Simulation summary

Within PBE, FeTi2S4 (space group C2/m) is found to have a density of electronic states g(E) within roughly 0.2 eV on either side of the Fermi level of 0.640 states/eV per atom. Within PET-OMAD-S (machine-learned potential), chalcopyrite AGS (110) (film thickness 8.2 Å) is found to have a surface energy σ of 0.40 J/m^2. AlGaNP (010) (space group Cm) (film thickness 3.5 Å) was studied in PBEsol, where its surface energy σ equals 0.65 J/m^2. An Al dopant on a Ge site (site 2 of 4) in Ge₂SiN₄ (space group Pm) (1 out of 8) was studied in PBEsol, where its cell length a equals 7.967 Å, its lattice constant b equals 3.031 Å, its c lattice constant equals 7.965 Å, its average nearest-neighbor distance at the 4-coordinate dopant site equals 1.828 Å and its per-atom volume change ΔV/V_0 equals 0.209 %. zinc-blende aluminum monophosphide (110) (space group F4̄3m) (film thickness 9.7 Å) was studied in PBEsol, where its surface energy σ equals 1.00 J/m^2. Within PBEsol, the (010) surface of Cd3HgTe4 (space group Cm) (4.6 Å film) is found to have a computed bandgap of 2.04 eV. In the lab, Cd0.75Hg0.25Te (alloy, F-43m) shows an optical gap of 1.15 eV (film, electrodeposited as x = 0.72, annealed at 300 C with Hg loss, optical absorption). Within PBE, the (001) surface of Ti2CN (space group Pmmn) (18.1 Å film) is found to have an E_vac − E_F of 3.83 eV. Within PBEsol0, Hg₂SeS (space group P4̄m2) is found to have a computed bandgap of 0.85 eV.